| compound | symmetry | system | functional | calculated energy band gap [eV] |
|---|---|---|---|---|
| Ta₂Sn intermetallic | I4/mmm | (100) surface plane, 8.8 Å film | HSE06 | 0.00 |
| Mg₂ScSn₃ intermetallic | Cmmm | (100) surface plane, 4.5 Å film | HSE06 | 0.00 |